Computed values

WC [No. 187], N bound to the C vacancy; RPBE on rescaled r²SCAN geometries (remark: not checked against measurements); common logarithm of the vacancy content per matrix atom that puts half of the N in N–vacancy complexes at 100 °C -96.4; common logarithm of the vacancy content per matrix atom that puts half of the N in N–vacancy complexes at 400 °C -53.6; common logarithm of the vacancy content per matrix atom that puts half of the N in N–vacancy complexes at 800 °C -33.8
amorphous oxide of Ga and Zn in the atomic ratio 1:5, nearest metal to an H on metal at an O vacancy holding one H (charge +1); HSE06 on r²SCAN geometries (remark: such values missed their lab check; a learned potential made the glass; some sites include a lasting rearrangement of the glass); maximum absolute ⁷¹Ga quadrupolar coupling constant C_Q among 10 sites where that atom is Ga 30.6 MHz; 1σ width of the distribution of ⁷¹Ga quadrupolar coupling magnitudes C_Q over 10 sites where that atom is gallium 7.5 MHz
arsenic-doped diamond (Fd-3m, 3.12% of C sites substituted, 5.5×10²¹ cm⁻³), neutral dopants in a periodic supercell, undoped r2SCAN lattice parameters, without SOC; LAK on r²SCAN geometries (remark: the same calculation in HSE06 missed its lab check; the Fermi level is uncertain); Fermi level position above the VBM 4.952 eV
Ir(111), with a quarter layer of O in fcc hollows (2×2), band of the skeletal bend at C bonded to three C and Ru (mixed with the skeletal bend at CH2 bonded to two C; the highest in wavenumber of 4 such; one mode per cell) at the reacting site after the step Ru(EtCp)2 → C14H17Ru* + H* (Ru(EtCp)2 dissociates at a C-H bond of an ethyl's CH3), 1.0 nm² surface cell; rev-vdW-DF2 (remark: not checked against measurements; the product may have lower forms); out-of-plane IR intensity per cell 0.0 km/mol
a single Ru adatom at a close-packed step of Ni(100); transition-state theory on RPBE (remark: the same calculation in r2SCAN+rVV10 missed its lab check on barriers; the adatom is metastable, as it's lower once it enters or rearranges the surface); intralayer hop rate per path on the terrace, 25 °C 0.0069 s⁻¹; intralayer hop rate per path on the terrace, 100 °C 6.0 s⁻¹; intralayer hop rate per path on the terrace, 250 °C 13000 s⁻¹; intralayer hop rate per path on the terrace, 400 °C 970000 s⁻¹
pristine ruthenium (0001) surface, one impact of a neutral 35 eV Ar atom, 0° off normal, aimed 0.1 Å from the uppermost Ru, initial line of flight 0.10 Å from top Ru and 1.48 Å from Ru at depth 2.0 Å, T_sub = 0 K, depth w.r.t. the uppermost host atom (+ below, − above); r²SCAN molecular dynamics (remark: one trajectory, not a mean); lattice kinetic energy of the slab at time 1 fs 0.00 eV; lattice kinetic energy of the slab at time 6 fs 0.00 eV; lattice kinetic energy of the slab at time 11 fs 0.00 eV; lattice kinetic energy of the slab at time 16 fs 0.00 eV; lattice kinetic energy of the slab at time 21.4 fs 0.62 eV; lattice kinetic energy of the slab at time 25.1 fs 7.99 eV
anatase TiO2 [No. 141], (Al_Ti + N_O) complex, charge +1, spin 1/2, about Cs symmetry, nucleus: Ti with 6 O at 1.82 to 2.16 Å, 3.13 Å from the atom with the most spin; r²SCAN on HSE06 geometries; e²qQ/h of ⁴⁷Ti 29.0 MHz; site spin magnetisation (Voronoi-cell integration) 0.003 electrons
cubic Y2O3 [No. 206], (Al_Y + v_O) complex, charge +1, C1 symmetry, atom: the defect's Al, with 4 O as neighbours; r2SCAN; highest local vibrational mode (LVM) frequency with only this atom allowed to move 442 1/cm; Einstein-oscillator wavenumber ν̃_E for one atom vibrating along its second-stiffest axis in an otherwise rigid lattice 424 1/cm; single-atom vibrational frequency in the softest direction with all other atoms frozen 391 1/cm